Crystal	Space group	Case	Theory	Remark	Result
ZrTiH2	No. 47	neutral Va_Ti, 32-atom supercell, elemental reference states	DFT-PBEsol	-	E_f 2.76 eV
(11-20)-oriented Ti2CN surface	No. 166	film thickness 8.9 Å	DFT (LDA)	-	WF 3.97 eV
ZrCl3	No. 193	-	PBE+D3(BJ)	-	density of states within about 0.4 eV of the Fermi energy 0.316 states/eV per atom
Pt2STeSe2	P3m1	-	r2SCAN+rVV10	doubtful: it includes the strain energy of another functional's geometry	Pt2SSe3–Pt2STe3 mixing energy (P3m1 endmembers as reference) 25.53 meV atom⁻¹